According to PBEsol on HSE06 geometries, Cl_C in 3C-CSi (3C polytype, charge +2, spin 1/2, about Td symmetry, nucleus: Cl with 4 Si at 2.30 to 2.31 Å, part of the defect, 2.3 Å from the atom with the most spin) (remark: the cell is far too small for this state) has a ³⁵Cl quadrupole coupling constant of 0.00 MHz and a N↑ − N↓ in the atom's Voronoi cell of 0.011 electrons. According to DFT-HSE06, Cl_C in cubic C (space group Fd-3m, cubic) (charge +1, spin 1, about C2v symmetry, nucleus: Cl with 4 C at 1.69 to 2.03 Å, part of the defect, 2.03 Å from the atom with the most spin) (remark: the sign means little, as η is near 1) has a ³⁵Cl quadrupole coupling constant of 53.6 MHz and an asymmetry parameter η of 0.93.